Formula & Space group & Theory & Remark & Energy of mixing from Sr and La in the Fm-3m structure [meV/atom] \\
\hline
cubic La3 Sr1 & Pm3̄m, No. 221 & r2SCAN meta-GGA & doubtful: it includes the strain energy of another functional's geometry & 137.6 \\